First-principles data

crystal	symmetry	system	functional	remark	electron effective mass [mₑ]
monoclinic Zn4Se2TeS	Pm, no. 6	(1+1) SL	optB88-vdW	-	0.10
smithsonite (ZnCO3)	R-3c	-	DFT-PBE	-	0.69
cubic ordered Mo0.5W0.5O3	Fm-3m, no. 225	(1+1) SL	LAK	doubtful	0.26
LuYO3	P3m1	-	DFT-PBE	-	0.46
monoclinic GaLiSeS	P2/m, no. 10	(1+1) SL	PBE+D3	-	0.51
triclinic HfGeZr2O8	P1, no. 1	(2+2) SL	DFT-PBEsol	-	1.61
tetragonal NbTaY2O8	P-4m2, no. 115	(1+1) SL	DFT-PBE	-	0.49
Zn2SeTe	P3m1	-	PBE+D3(BJ)	-	0.09
tetragonal AgRbMg2F6	P4/mmm, no. 123	(2+2) SL	DFT-PBE	-	0.76
tetragonal ZnMgSr2F8	P4/mmm, no. 123	(2+2) SL	DFT-PBEsol	-	0.69
trigonal GaIn3Te2S2	P3m1, no. 156	-	optB86b-vdW	-	0.11
tetragonal CdZnSeTe	P-4m2, no. 115	(4+4) SL	PBE+D3(BJ)	doubtful: the cell isn't fully relaxed	0.06
orthorhombic NbTaO4F2	Pmma, no. 51	(2+2) SL	DFT-PBE	doubtful	0.54
monoclinic Sn2Ge2TeSSe2	Pm, no. 6	(1+1) SL	rev-vdW-DF2	-	0.23
monoclinic HfSiO4	P2_1/c, no. 14	-	DFT-PBE	-	1.42
cubic BaZrO3	Pm-3m	-	GLLB-SC	-	0.58